r²SCAN gives a neutral missing sulfur atom (v_S) (next to 1 Sn and 2 W) in a sheet of SnWMoS₆ (27 atoms per supercell) an ionization potential of 5.57 eV. MS1 predicts that the (100) surface of BaMg2AuZn (space group I4mm) (9.0 Å film) (remark: doubtful: it includes the strain energy of another functional's geometry) has a surface energy of 0.68 J/m². r²SCAN gives YMnCrSi₂ (space group I4̄m2) a density of states within about 0.4 eV of the Fermi level of 0.493 states/eV per atom, a spin polarisation near the Fermi level of 10.95 % and a largest spin moment on one atom of 3.158 μB. TM gives the (100) surface of SrSeO₃ (space group Pnma) (t_film = 6.2 Å) an ionization potential of 5.70 eV. mBEEF gives a tin-on-bismuth substitution (Sn_Bi) in K₂ScBiTe₄ (space group P2/m) (substitution level 1/4) (remark: doubtful: it includes the strain energy of another functional's geometry) a substitution energy of 0.42 eV. r²SCAN predicts that an yttrium-on-scandium substitution (Y_Sc) in ScRh₃B₄ (space group P6₃/m) (substitution level 1/4) has a density of states within about 0.4 eV of the Fermi level of 0.172 states/eV per atom. HSE predicts that a neutral tantalum-on-zirconium antisite defect (Ta_Zr) (6-fold site) in Zr₅TaSb₂ (space group C2/c) (32-atom cell, μ_i = μ_i(pure element)) (remark: doubtful: it includes the strain energy of another functional's geometry) has a defect formation energy of 1.01 eV. AM05 predicts that the (11-20) surface of Ti2GaC MAX phase (space group P63/mmc) (4.6 Å film) (remark: doubtful: it includes the strain energy of another functional's geometry) has a surface energy of 2.64 J/m². r2SCAN+SOC predicts that the (101̄1) surface of Pt₂Sn₃ (space group R3̄c) (t_film = 11.1 Å) has a work function of 4.43 eV. r²SCAN predicts that a neutral missing zirconium atom (v_Zr) (site 3 of 5) in Zr₁₂InAl₃ (space group P4/mmm) (32-atom cell, μ_i = μ_i(pure element)) has a defect formation energy of 2.06 eV. GGA-PBEsol predicts that a fluorine-on-oxygen substitution (F_O) (site 2 of 3) in AgInSe₂O₈ (space group C2/m) (substitution level 1/32) has a substitution energy of -0.62 eV. HSE12s gives the (110) surface of Rb₂MgCdF₆ (space group Fm3̄m) (t_film = 9.0 Å) (remark: doubtful: it includes the strain energy of another functional's geometry) a surface energy of 0.82 J/m².